r²SCAN gives cubic Pd₃HgH [Pm3̄m] a mean Bader charge (Pd) of -0.01 e, a mean Bader charge (Hg) of 0.15 e and a mean Bader charge (H) of -0.10 e.